Calculated properties

rVV10 run on O (Cmcm, orthorhombic) finished: calculated minimum direct band gap = 0.899 eV
HSE06 run on Cu2CdGeSe3Te (Cm, monoclinic) finished: enthalpy of formation = -0.4 eV per atom